Calculated properties

Calculations on the platinum interstitial (Pt$_{\mathrm{i}}$) in monoclinic As$_2$Se$_3$ [P2$_1$/c] (with the pure elements as reservoirs) with r2SCAN+rVV10 with HSE06 band edges (remark: a lower state may be missing; not checked against measurements) yield a formation energy with Fermi level in mid gap of 0.50 eV and a most stable charge with Fermi level in mid gap of 0.00 e.

With HSE06 hybrid DFT, we obtain for a-Al$_2$O$_3$/a-SiO$_2$ interface with a nearby oxygen vacancy (2.6 Å into the amorphous Al2O3 from interface 1) (remark: one site in one model; this method missed its lab check) a transition level above valence band of amorphous Al2O3 (+1/0) of 3.88 eV.